First-principles data

## RbSbTe₂ [R3m]
vdW-DF2 results
lowest optical phonon frequency at Γ (imaginary shown as negative): 46.52 cm⁻¹

## In2Al5P6As [R3m], +0.75% biaxial strain in the (11-20) plane
PBEsol results
remark: doubtful
conduction-band effective mass: 0.35 mₑ

## USiS [P4/nmm], +2.4% biaxial strain in the (001) plane, other dimensions held
TM results
theoretical band gap: 0.00 eV

## Pd-In compound Pd₂In₃ [P3̄m1], under biaxial strain of -1.2% in the (0001) plane
LDA results
density of electronic states g(E) within roughly 0.2 eV on either side of the Fermi level: 0.289 states/eV per atom